DFT results

CoFeSi2 (space group No. 4) was studied in DFT-r2SCAN, where its theoretical band gap equals 0.00 eV. MgTeO3 (space group No. 148) was studied in HSE06+D3, where its theoretical band gap equals 4.59 eV.